crystal, symmetry, functional, result
BaAl2SiS6, P1, DFT-r2SCAN, one-dimensional rms displacement of Ba atoms at 0 K 0.049 Å; one-dimensional rms displacement of Al atoms at 0 K 0.052 Å; one-dimensional rms displacement of Si atoms at 0 K 0.049 Å; one-dimensional rms displacement of S atoms at 0 K 0.055 Å
Na4PbGe2S6, C2, DFT-r2SCAN, one-dimensional rms displacement of Na atoms at 0 K 0.076 Å; one-dimensional rms displacement of Pb atoms at 0 K 0.040 Å; one-dimensional rms displacement of Ge atoms at 0 K 0.042 Å; one-dimensional rms displacement of S atoms at 0 K 0.058 Å
NaScP2S6, Fdd2, DFT-r2SCAN, one-dimensional rms displacement of Na atoms at 0 K 0.081 Å; one-dimensional rms displacement of Sc atoms at 0 K 0.051 Å; one-dimensional rms displacement of P atoms at 0 K 0.050 Å; one-dimensional rms displacement of S atoms at 0 K 0.060 Å
K2MnF6, P63mc, r2SCAN+U, one-dimensional rms displacement of K atoms at 0 K 0.063 Å; one-dimensional rms displacement of Mn atoms at 0 K 0.043 Å; one-dimensional rms displacement of F atoms at 0 K 0.071 Å
silver(II) hexafluoroantimonate, P-1, r2SCAN+rVV10, one-dimensional rms displacement of Ag atoms at 0 K 0.042 Å; one-dimensional rms displacement of Sb atoms at 0 K 0.038 Å; one-dimensional rms displacement of F atoms at 0 K 0.070 Å
SrAsO3, P1, DFT-r2SCAN, one-dimensional rms displacement of Sr atoms at 0 K 0.044 Å; one-dimensional rms displacement of As atoms at 0 K 0.042 Å; one-dimensional rms displacement of O atoms at 0 K 0.067 Å
ordered Mg0.5Cd0.5Te0.75Se0.25, C2, r2SCAN+rVV10, one-dimensional rms displacement of Mg atoms at 0 K 0.063 Å; one-dimensional rms displacement of Cd atoms at 0 K 0.048 Å; one-dimensional rms displacement of Te atoms at 0 K 0.043 Å; one-dimensional rms displacement of Se atoms at 0 K 0.047 Å
Hg3S2F2, I213, DFT-r2SCAN, one-dimensional rms displacement of Hg atoms at 0 K 0.044 Å; one-dimensional rms displacement of S atoms at 0 K 0.052 Å; one-dimensional rms displacement of F atoms at 0 K 0.085 Å
CaCuIrO5, P1, DFT-r2SCAN, one-dimensional rms displacement of Ca atoms at 0 K 0.051 Å; one-dimensional rms displacement of Cu atoms at 0 K 0.044 Å; one-dimensional rms displacement of Ir atoms at 0 K 0.027 Å; one-dimensional rms displacement of O atoms at 0 K 0.058 Å
ordered CuInTe1.5S0.5, C2, r2SCAN+rVV10, one-dimensional rms displacement of Cu atoms at 0 K 0.053 Å; one-dimensional rms displacement of In atoms at 0 K 0.043 Å; one-dimensional rms displacement of Te atoms at 0 K 0.040 Å; one-dimensional rms displacement of S atoms at 0 K 0.052 Å
beta-tin tungstate, -, DFT-r2SCAN, one-dimensional rms displacement of Sn atoms at 0 K 0.041 Å; one-dimensional rms displacement of W atoms at 0 K 0.034 Å; one-dimensional rms displacement of O atoms at 0 K 0.071 Å
In3AsS3, Cm, r2SCAN+rVV10, one-dimensional rms displacement of In atoms at 0 K 0.044 Å; one-dimensional rms displacement of As atoms at 0 K 0.044 Å; one-dimensional rms displacement of S atoms at 0 K 0.060 Å
Cu2MgSiSe2S2, C2, DFT-r2SCAN, one-dimensional rms displacement of Cu atoms at 0 K 0.054 Å; one-dimensional rms displacement of Mg atoms at 0 K 0.062 Å; one-dimensional rms displacement of Si atoms at 0 K 0.048 Å; one-dimensional rms displacement of Se atoms at 0 K 0.043 Å; one-dimensional rms displacement of S atoms at 0 K 0.051 Å
HgCd2Te3, Cc, r2SCAN+rVV10, one-dimensional rms displacement of Hg atoms at 0 K 0.049 Å; one-dimensional rms displacement of Cd atoms at 0 K 0.050 Å; one-dimensional rms displacement of Te atoms at 0 K 0.043 Å
ordered Mg0.4Cd0.2Zn0.4Se, Imm2, r2SCAN+rVV10, one-dimensional rms displacement of Mg atoms at 0 K 0.060 Å; one-dimensional rms displacement of Cd atoms at 0 K 0.046 Å; one-dimensional rms displacement of Zn atoms at 0 K 0.050 Å; one-dimensional rms displacement of Se atoms at 0 K 0.045 Å
YWN3, Pm, DFT-r2SCAN, one-dimensional rms displacement of Y atoms at 0 K 0.034 Å; one-dimensional rms displacement of W atoms at 0 K 0.027 Å; one-dimensional rms displacement of N atoms at 0 K 0.054 Å